GaB2N2P (P3m1) was studied in DFT (PBEsol), where its atomic volume equals 9.8 A^3/atom.
Within PBE+U, SrCr3O7 (Pmmn) is found to have an atomic volume of 14.0 A^3/atom.
PbZrO2Se (P4/mmm) (3 GPa) was studied in r2SCAN meta-GGA, where its atomic volume equals 18.4 A^3/atom.
Within DFT (PBE), Fe5NiO8 (R-3m) (-0.5% biaxial strain in the (0001) plane) (remark: not the ground state) is found to have an atomic volume of 10.7 A^3/atom.